Simulation summary

| Formula | Space group | Case | Theory | Remark | Formation energy [eV/atom] |
|---|---|---|---|---|---|
| SbGaAs2 | Pm | - | PET-OMAD-S (machine-learned potential) | - | 0.01 |
| LaFe3B4O12 | R32 | - | revTPSS | not the ground state; doubtful: it includes the strain energy of another functional's geometry | -2.07 |
| trigonal Sn₃S₂Se | P3̄m1 | - | PET-MAD-S 1.6 (machine-learned potential) | - | -0.42 |
| monoclinic Pt₂Co₂GeSi₃ | Pm | - | RPBE | - | -0.49 |
| Pb2SSe | R-3m | - | WC | - | -0.62 |
| monoclinic ordered WS₀.₇₅Se₁.₂₅ | Cm | Cm ordered phase, 45% dissimilar pairs | DFT-PBE | doubtful: it includes the strain energy of another functional's geometry | -0.66 |
| orthorhombic FeNi₃ | Pmmn | - | DFT (LDA) | doubtful: it includes the strain energy of another functional's geometry | 0.00 |
| SnSi9 | I-4m2 | - | DFT-PBE | doubtful: it includes the strain energy of another functional's geometry | 0.07 |